When lithium zinc thorium telluride (Li₂ZnThTe₄) (P2/m) is calculated with SCAN+rVV10, the theoretical E_g^dir is 0.991 eV.
We ran r²SCAN+SOC on Ta2WGe2Si4 (C222) and found that its theoretical VBM–CBM gap is 0.0 eV.
We ran r²SCAN on Rb₄HFBr₂ (P2/m) and found that its formation energy per atom is -1.8 eV per atom.
We ran PET-OMat-S (machine-learned potential) on Al₆GaP₃As₄ (R3m) and found that its lowest zone-center optical phonon frequency (negative if imaginary) is 42.26 cm-1.